DFT results

crystal  method  result
Al_Si defect with 1 Ti and 4 Si in its coordination shell at site 5 in plane 1 of the Si/a-Ti0.50Si0.50 junction (wide sample 6)  r2SCAN (VASP, relaxed)  segregation energy E_seg from the bulk -1.14 eV; Φ_Bn shift 0.0693 eV; ΔV on dopant incorporation 7.85 Å^3
Ba hopping along O-Si⁴⁺-O in amorphous SiO2, model A (around 5: Si-O-Si 119° and 156°) with charge +2  HSE06 (VASP, on a learned potential's structure)  formation energy referenced to the atom in crystalline Si and the host in the same charge state -10.8 eV; site energy difference (final site minus initial site) -5.85 eV
a Σ5 twist (100) grain boundary in Co, second form, with S in hole 1 and B in hole 2 and B for its roomy atom  PET-OMATPES (a learned potential)  grain boundary segregation energy per defect -1.61 eV; grain boundary formation energy -0.897 J m-2; excess volume V_ex 1.00 angstrom
O adlayer on a monolayer Al film on the Pd(111) substrate  PET-MAD (a learned potential)  O adatom adsorption energy (1/4 ML) -5.23 eV; differential O adsorption energy from 1/4 to 1/2 ML -5.86 eV; differential adsorption energy of oxygen on going from 1/2 to 1 monolayer -6.40 eV; frequency of the oxygen vibration normal to the surface at 1/4 ML coverage 450 cm⁻¹
arsenic jump along Si(1+)-Si(1+)-O in model A of the SiO2/Si(110) interface (entry 29: Si-Si distance 2.38 Å, Si-O-Si angle 143°) with an applied strain of -1.2%  PET-MAD (a learned potential)  formation energy referenced to the atom in crystalline Si 3.00 eV; site energy difference (final site minus initial site) 0.891 eV
C-on-Si substitution with 1 Ti, 1 Ge and 3 Si neighbours at the a-Ti0.50(Si,Ge)0.50-on-Si0.5Ge0.5 contact (layer 1, site 1, sample 17)  DFT (r2SCAN)  ΔV on dopant incorporation -16.4 Å^3; energy left over after taking out the dopant atom 0.00046 eV; unsigned residual change in volume following dopant removal 0.35 Å^3
Σ17(530) grain boundary in Cu with C at both interstitial site 2 and the loose substitutional site  PET-MAD (a learned potential)  grain boundary segregation energy per defect -0.751 eV; grain boundary formation energy 0.26 J m-2; excess volume V_ex 0.709 angstrom
a Σ9(221) grain boundary in Mo, second form  PET-MAD (a learned potential)  grain boundary formation energy 2.09 J m-2; excess volume V_ex 0.182 angstrom
Σ = 3 (112) boundary in elemental iridium  r2SCAN (our DFT code, on a learned potential's structure)  specific resistance γ_R 0.5835 fΩ m²
H jump between two O neighbors of Si⁴⁺ at a thick (001) Si/SiO2 interface (structure D, around site 16, Si-O-Si = 131° and 139°)  PET-MAD (a learned potential)  site energy difference (final site minus initial site) 0.571 eV; migration barrier E_m 1.01 eV
(10-13) GB in Ru (model 2)  LDA (CP2K, on a learned potential's structure)  specific resistance γ_R 0.5014 fΩ m²
(21-30) grain boundary in Ru with O and S substituted at the large- and small-volume sites respectively  PET-MAD (a learned potential)  grain boundary segregation energy per defect -0.961 eV; grain boundary formation energy 0.498 J m-2; excess volume V_ex 1.04 angstrom
P hopping along Si³⁺-O-Si⁴⁺ in amorphous SiO2 with an oxygen vacancy (across 1: Si-O-Si 115°)  hybrid DFT (HSE06)  formation energy referenced to the atom in crystalline Si 2.32 eV; site energy difference (final site minus initial site) 0.247 eV; migration barrier E_m 1.61 eV
Ge migration along Si⁰–C–CH2 (C replacing Si¹⁺, CH2 replacing O) at the Si(110)/SiO2 interface under +0.2% strain (model A, entry 46, Si–Si bond length 2.36 Å, Si–O–Si bond angle 146°)  hybrid DFT (HSE06)  site energy difference (final site minus initial site) -0.526 eV; migration barrier E_m 1.96 eV
oxygen on the (110) face of niobium  r2SCAN (VASP, free layers: 2, layers: 4)  O adatom adsorption energy (1/4 ML) -5.03 eV; differential O adsorption energy from 1/4 to 1/2 ML -4.75 eV; differential adsorption energy of oxygen on going from 1/2 to 1 monolayer -4.04 eV; work-function change Δφ at 1/4 monolayer -0.22 eV; frequency of the oxygen vibration normal to the surface at 1/4 ML coverage 477 cm⁻¹
antimony dopant occupying germanium site 1 in atomic plane 1, surrounded by 1 Ti, 2 Ge and 2 Si atoms, in sample 4 of the interface between Si0.5Ge0.5 and amorphous Ti0.33(Si,Ge)0.67  PET-MAD (a learned potential, unrelaxed)  segregation energy E_seg from the bulk -0.462 eV
Se substituting for Si in the film (site 1, 2 Ti and 4 Si neighbors) of the amorphous Ti0.50Si0.50/Si contact (wide sample 2)  DFT (r2SCAN)  ΔV on dopant incorporation -1.08 Å^3; energy left over after taking out the dopant atom -0.00015 eV; unsigned residual change in volume following dopant removal 0.14 Å^3
(10-15) grain boundary in ruthenium where C occupies void 3, O replaces the host atom at the spacious site and S replaces the one at the compressed site  PET-MAD (a learned potential)  grain boundary segregation energy per defect -1.21 eV; grain boundary formation energy -0.0714 J m-2; excess volume V_ex 1.07 angstrom
a-Ti0.33Si0.67/Si (contact sample 3, dopant: P_Si, plane 3, site 1, NN: 4 Si)  HSE06 with spin–orbit coupling  segregation energy E_seg from the bulk -0.643 eV; Φ_Bn shift -0.791 eV
Mo Σ27(552) GB with O segregated to interstitial position 1  PET-MAD (a learned potential)  grain boundary segregation energy per defect -2.17 eV; grain boundary formation energy 1.02 J m-2; excess volume V_ex 0.354 angstrom
oxygen on the Pt(111)-supported Ru monolayer following 300 L O2 exposure at 450 K  kinetic Monte Carlo on r2SCAN (VASP)  oxygen surface coverage 0.84 ML
Se jump along Si(0)-Si(2+)-O in model A of the SiO2/Si(001) interface (entry 15, Si-Si distance 2.34 Å, Si-O-Si angle 138°) with a net charge of +1  PET-MAD (a learned potential)  site energy difference (final site minus initial site) 1.72 eV; migration barrier E_m 2.04 eV
In for Si in plane 1 (site 3, with 4 Ti and 2 Si as neighbours) at a contact of amorphous Ti0.50Si0.50 on Si, sample 7  r2SCAN (VASP, relaxed)  segregation energy E_seg from the bulk -1.31 eV; Φ_Bn shift 0.0132 eV; ΔV on dopant incorporation 8.72 Å^3
a (10-15) grain boundary in Ru with C in hole 1 and C in hole 2 and O for its tight atom  DFT (r2SCAN)  grain boundary segregation energy per defect -1.54 eV; grain boundary formation energy -0.308 J m-2; excess volume V_ex 0.781 angstrom
Si hopping along Si⁰-Si¹⁺-O at a Si(111)/SiO2 interface, model A (entry 18: Si-Si 2.39 Å, Si-O-Si 135°)  PET-MAD (a learned potential)  formation energy referenced to the atom in crystalline Si 2.81 eV; migration barrier E_m 0.24 eV
a Σ11(113) grain boundary in Cu with C in hole 1 and C for its roomy atom and S for its tight atom, in a 5-fold cell  PET-MAD (a learned potential)  grain boundary segregation energy per defect -0.595 eV; grain boundary formation energy -0.198 J m-2; excess volume V_ex 0.709 angstrom
a (10-13) grain boundary in Ru, second form, with S for its roomy atom and S for its tight atom  DFT (r2SCAN)  grain boundary segregation energy per defect -1.71 eV; grain boundary formation energy -1.35 J m-2; excess volume V_ex 1.29 angstrom; specific resistance γ_R 0.7248 fΩ m²
Σ5(210) grain boundary in copper with sulfur segregated to interstitial site 1  LDA (Quantum ESPRESSO, on a learned potential's structure)  grain boundary segregation energy per defect -1.12 eV; grain boundary formation energy -0.192 J m-2
Ga replacing Ge at site 6 of an amorphous Ti0.33(Si,Ge)0.67 film in contact with Si0.5Ge0.5 (sample 3, coordination: 3 Ti, 1 Ge, 2 Si)  r2SCAN (VASP, relaxed)  segregation energy E_seg from the bulk -0.583 eV; Φ_Bn shift 0.0468 eV; ΔV on dopant incorporation -0.616 Å^3
O-decorated Ru (10-12) grain boundary (interstitial site 1 + loose substitutional site)  PET-MAD (a learned potential)  grain boundary segregation energy per defect -1.16 eV; grain boundary formation energy -1.43 J m-2; excess volume V_ex 1.13 angstrom
P_Ge at the a-Ti0.50(Si,Ge)0.50/Si0.5Ge0.5 contact (plane 2, site 1, 2 Ge + 2 Si neighbours, sample 2)  r2SCAN (VASP, relaxed)  segregation energy E_seg from the bulk -0.448 eV; Φ_Bn shift -0.108 eV; ΔV on dopant incorporation -1.24 Å^3
substitutional As on Si site 1 (1 Co and 3 Si neighbors) in layer 1 of the a-Co0.50Si0.50/Si interface (sample 2)  a tunnelling model on HSE06 with spin–orbit coupling  log10(ρc [Ω·cm²]) -8.87